## reaction Ni(iPr-dad)2(g) + Si2H6(g) → NiSi2(s) + 2 iPr-dad(g) + 3 H2(g), iPr-dad: 1,4-diisopropyl-1,4-diazabutadiene
optB88-vdW//rev-vdW-DF2 results
remark: this method missed its lab check, putting depositions too far uphill
electronic reaction energy: -0.29 eV
reaction free energy with each gas at 1 bar (200 °C): -2.43 eV
reaction free energy with each gas at 1 bar (300 °C): -2.84 eV
reaction free energy with each gas at 1 bar (400 °C): -3.25 eV

## aqueous-phase Si–O bond scission by H3PO4 + H3O⁺ in the SiO2 model cluster Si(OSiH3)(OH)F-OSiH3, microsolvated by 3 additional H2O, c(preassociated etchant) = 1 mol/L, associative path
r2SCAN-D4/SMD//B3LYP-D4 results
remark: this method missed its lab check
Gibbs energy of the reactant complex relative to the separated reactants (25 °C): 33.4 kJ/mol
Gibbs energy of the first transition state relative to the separated reactants (Si-O forms, 25 °C): 50.8 kJ/mol
Gibbs energy of the first intermediate relative to the separated reactants (adduct, 25 °C): 43.3 kJ/mol
Gibbs energy of the second transition state relative to the separated reactants (H transfer, 25 °C): 62.8 kJ/mol
Gibbs energy of the second intermediate relative to the separated reactants (adduct, 25 °C): 66.6 kJ/mol
Gibbs energy of the product complex relative to the separated reactants (25 °C): 36.9 kJ/mol

## bare, unpassivated (100) TiN, C atom (in C2H6N; bonded to 3 H and N; one of 2 alike) of the adsorbed product of the step SiH(NMe2)3 → SiH(NMe2)2* + NMe2*, surface concentration Γ = 0.86 nm⁻²
r2SCAN on r2SCAN+rVV10 geometries results
remark: the program warned about the relaxation's electronic state; the product may have lower forms
Bader charge of C (ground state): 0.41 e

## beta-Ga2O3 (C2/m), Be_Ga defect, 4-fold O-coordinated Ga site, mean distance 1.84 Å, total magnetic moment 1 μB for q = 0 and 0 μB for q = -1
HISS results
remark: the host also self-traps holes; such barriers missed their lab check, and real ones can be far lower
Marcus capture barrier (hole capture at charge -1): 0.00 eV